Simulation summary

| Formula | Space group | System | Method | Energy relative to the unstrained cell [meV/atom] | Uniaxial stress, positive in tension [GPa] |
|---|---|---|---|---|---|
| HfO6Sn2Ti | Amm2, No. 38 | ε_[001] = +1.2%, uniaxial | PET-MAD-S 1.6 (machine-learned potential) | 0.632 | 1.240 |
| Be4La2O10ScY | P1, No. 1 | ε_[001] = -2%, uniaxial | DFT (PBEsol) | 2.138 | -3.132 |
| GeSi4Sn | P3m1, No. 156 | uniaxial [1-100] strain of +1.5%, laterally clamped | DFT-LDA | 2.415 | 2.326 |
| ferroelectric NNaO2 | - | ε_[010] = -1%, uniaxial | PBEsol+D3 | 0.235 | -0.530 |